With PET-MAD-S 1.6 (machine-learned potential), we obtain for the radium bismuth oxide RaBi$_{2}$O$_{6}$ [C2/m] a volume per atom of 18 A^3/atom.
With TM, we obtain for the (111) surface of L12 InPt$_{3}$ (thickness t = 11.5 Å) a theoretical band-gap energy of 0.0 eV. In experiments on bulk InPt3 (Cu3Au type, Pm-3m), the band gap is 0 eV (a metal, no gap).
Calculations on Si substituting for N in Sc3NO3 [P21/m] (1 in 4) with r2SCAN+D3(BJ)-ATM yield a total magnetization of the cell of 1 μB and a maximum atom-resolved spin moment of 0.299 μB.
With HSE, we obtain for the lanthanum samarium nitride La$_{3}$SmN$_{4}$ [Pm$\bar{3}$m] (remark: doubtful: the cell and its end members may not have kept one structure) an E$_{mix}$ (ref. SmN and LaN, both Fm$\bar{3}$m) of 104.5 meV/atom.
With PBEsol+DMFT, we obtain for zinc substituting for iron in Nb-Fe-Ni-Ga compound NbFeNiGa [I$\bar{4}$m2] (sublattice concentration 1/8) a max. long-lived d moment (PM state) of 0.497 μB and a maximum short-time (τ = 0) d-shell moment of 1.810 μB.
With HSE, we obtain for a neutral La-on-Ba antisite (8-fold site) in Ba3LaAu4 [P4/mmm] (32-atom cell) an average DOS within approximately ±0.4 eV of the Fermi level of 0.657 states/eV per atom.
With r²SCAN, we obtain for the (10$\bar{1}$1) surface of Ni-Cu compound Ni$_{3}$Cu$_{2}$ [R$\bar{3}$m] (thickness t = 4.3 Å) a surface energy of 2.2 J/m².
With HISS+SOC, we obtain for the (010) surface of Bi2Se2Te [Immm] (8.7 Å film) (remark: doubtful: it includes the strain energy of another functional's geometry) a surface energy of 0.2 J/m².
Calculations on a (010)-oriented film of Ti-Mo compound TiMo$_{3}$ (slab thickness ca. 9 Å, Miller indices {110} in the underlying cubic lattice, Al substitution at the outermost Ti positions) with HSE yield an average DOS within approximately ±0.2 eV of the Fermi level of 0.454 states/eV per atom.
With r²SCAN, we obtain for Ti4TaMo3C6 [P1] a Mo–neighbour distance averaged over the 5 closest atoms of 2.164 Å.
With GGA-PBEsol, we obtain for a (001)-oriented film of Zr-Ti-Sn compound ZrTiSn (approximately 8 Å thick, indexed in the unit cell of the ordered structure) an average DOS within approximately ±0.2 eV of the Fermi level of 1.360 states/eV per atom, a spin polarization near E$_{F}$ of -12.34 % and a maximum atom-resolved spin moment of 0.266 μB.
With GGA-PBEsol, we obtain for the (010) surface of BrHIn [C2/m] (thickness t = 13.1 Å) a valence band maximum below the vacuum level of 5.4 eV.
With r²SCAN, we obtain for the (11$\bar{2}$0) surface of hafnium gold nitride HfAuN [R$\bar{3}$m] (thickness t = 10.5 Å) a surface energy of 1.5 J/m².
With GGA-PBEsol, we obtain for bismuth substituting for tellurium (site 6 of 6) in beryllium mercury zinc telluride Be$_{2}$HgZn$_{3}$Te$_{6}$ [Cm] (sublattice concentration 1/18) a substitution energy of 1.8 eV.
Calculations on bismuth substituting for niobium in niobium monosulfide (NbS) [P$\bar{3}$m1] (sublattice concentration 1/18) with WC yield an average DOS within approximately ±0.4 eV of the Fermi level of 0.620 states/eV per atom.
With HSE12, we obtain for Ga2In8AsP3Sb6 [Pm] (remark: doubtful: it includes the strain energy of another functional's geometry) an E$_{mix}$ (ref. GaIn$_{4}$As$_{2}$Sb$_{3}$ and GaIn$_{4}$P$_{2}$Sb$_{3}$, both R3m) of 0.230 meV/atom.
With r²SCAN, we obtain for In8BiAs9 [P1] (close pair) a shortest Bi–Bi distance of 4.379 Å.
With r²SCAN, we obtain for La4Ag2O [I4/mmm] an enthalpy of formation of -1.0 eV per atom.
With GGA-PBEsol, we obtain for a neutral rhodium-on-palladium antisite (next to 6 Pd and 6 Rh) in Rh-Pd compound Rh$_{2}$Pd$_{7}$ [P$\bar{3}$1m] (Pd-rich environment, 27 atoms per supercell) a defect formation energy of -0.1 eV.
Calculations on a neutral O interstitial in Cu2NiSnO4 [P2/m] (32-atom cell) with r²SCAN yield a maximum host-atom displacement of 0.325 Å.
Calculations on a two-dimensional (2D) nanosheet of WMo2ReSe8 [#6] (1-layer) with r2SCAN+D3(BJ) yield an enthalpy of formation of -0.5 eV per atom.
Calculations on the Y-Pd-Zn compound YPd$_{4}$Zn$_{8}$ [C2/m] with r²SCAN yield a cell length a of 10.21 Å, a b lattice parameter of 8.681 Å and a unit-cell parameter c of 5.413 Å.
Calculations on neutral copper in an interstitial position in indium rhenium oxide In$_{6}$ReO$_{12}$ [R$\bar{3}$] (38 atoms per supercell) with mBEEF yield a total magnetization of the cell of 3 μB and a maximum atom-resolved spin moment of 2.335 μB.
With HSE, we obtain for the (11-20) surface of CaRuGa2 [R-3m] (8.4 Å film) an electron work function of 4.3 eV.
With PET-OMat-S (machine-learned potential), we obtain for Rh2Sb [Pnma] an enthalpy of formation of -0.3 eV per atom.
With r²SCAN, we obtain for the (100) surface of Ba2In [Pnma] (7.8 Å film) an average nearest-neighbor distance of 3.616 Å, a distance between the top and bottom atomic planes of the slab of 7.480 Å and a shortest interatomic distance d$_{min}$ of 3.460 Å.
With HSE06+D3(BJ), we obtain for lutetium substituting for hafnium in HfS$_{4}$Se$_{2}$Zr$_{2}$ [P3m1] (sublattice concentration 1/4) a theoretical max. energy gap near E$_{F}$ of 1.148 eV and a theoretical E$_{LUMO}$ − E$_{HOMO}$ of 0.000 eV.
With HSE, we obtain for the Ca-Mg-Ga compound Ca$_{3}$Mg$_{2}$Ga [C2/m] an average DOS within approximately ±0.4 eV of the Fermi level of 0.578 states/eV per atom.
Calculations on the (110) surface of rutile MgF2 [P42/mnm] (13.1 Å film) with AM05 yield a valence band maximum below the vacuum level of 8.6 eV.
With MS-B86bl, we obtain for a (111)-oriented film of Sr-Rh compound Sr$_{2}$Rh (ca. 8 Å thick, outermost strontium exchanged for sodium) a valence band maximum below the vacuum level of 2.8 eV.
Calculations on LaB2C2 [P4/mbm] with SCAN (remark: doubtful: it includes the strain energy of another functional's geometry) yield an enthalpy of formation of -0.6 eV per atom.
Calculations on CaLa2Pt2PdSn3 [Amm2] with PET-OMat-S (machine-learned potential) yield a lowest zone-center optical phonon frequency (negative if imaginary) of 69.82 1/cm.